Calculated properties

With RPBE, we obtain for F diffusion along the Σ5 (001) twist grain boundary in fcc Rh (remark: the same calculation in r2SCAN missed its lab check) a ΔE_sub of F relative to the most stable F state there of 0.00 eV, an energy of the F–vacancy pair on the Rh lattice sites above the F ground-state configuration there of 0.56 eV and an interstitial F energy relative to the most stable F site there of 0.58 eV.